First-principles data

Si-H bond cleavage of cluster Si(CH₃)₃-H (H-rich SiC or SiCO model) by OH⁻(aq), extra explicit waters: 3, etchant: 1 M, mechanism: associative / ωB97M-V/C-PCM//B3LYP-D4 (remark: this method missed its lab check; the change with temperature is unreliable) / log10 of the per-bond transition state theory rate in s⁻¹ at 80 °C in 1 M etchant: -1.3
Si-Cl acid hydrolysis of Si(SiH₃)₃-Cl with H₃O⁺ (halogen-etched Si cluster model, aqueous), 1 M etchant, +6 explicit H2O, direct reaction, no adduct formed / PBE0-D3(BJ)/SMD//B3LYP-D4 (remark: this method missed its lab check; the change with temperature is unreliable; probably too high, as the hydronium must stay beside the bond) / log10 of the per-bond transition state theory rate in s⁻¹ at 80 °C in 1 M etchant: 4.0 / log10 of the per-bond transition state theory rate in s⁻¹ at 160 °C in 1 M etchant: 3.8
oxidation of the Ge–Si bond in the SiGe cluster model Ge(SiH₃)(OH)F-SiH₃ by H₂O₂ in aqueous solution, explicit solvation by 3 extra waters, 1 molar etchant, oxidation in more than one elementary step / ωB97M-V/C-PCM//B3LYP-D4 (remark: this method missed its lab check; the change with temperature is unreliable; rough, as its top isn't a saddle; ωB97M-V's barriers for Ge and SiGe are far above those from measured etch rates) / log10 of the per-bond transition state theory rate in s⁻¹ at 80 °C in 1 M etchant: -0.8
the aqueous cleavage of the Si-O bond of Si(OSiH3)(CH3)2-OSiH3 (a cluster model of a low-k organosilicate) by two HF, 3 further explicit waters, etchant at 1 mol/L, its parts already together, direct path with no adduct / PBE0-D3(BJ)/SMD//B3LYP-D4 (remark: this method missed its lab check; the change with temperature is unreliable) / common logarithm of the transition-state theory (TST) rate per bond per second with 1 molar pre-associated etchant at 80 °C: -1.1